Simulation summary

compound & symmetry & theory & result \\
\hline
Rb2Sm2US6 & C2/m & r²SCAN+rVV10 & volume per atom 30.4 Å3/atom \\
ErNiSi3 & Cmmm & DFT (r2SCAN) & average Bader charge of Er 1.59 e; average Bader charge of Ni -1.04 e; average Bader charge of Si -0.18 e \\
BaAuSeF & Cmme & r²SCAN shifted to the HSE06 gap & index of refraction for a-polarized light (589 nm) 2.47; refractive index n$_b$ at 589 nm 2.75; refractive index at 589 nm for light polarized along c 2.49 \\
RbH3 & R3m & hybrid DFT (HSE06) & calculated band-gap energy 4.38 eV \\